Simulation summary

Within hybrid DFT (HSE06), the W_{In} defect in zinc-blende indium monoarsenide (space group F-43m) (q = +1, spin state 2S = 2) is found to have a distance from W to As (the 4 nearest As) of 2.47 Å and a stretching force constant between W and As (the 4 nearest As) of 8.4 eV/Å².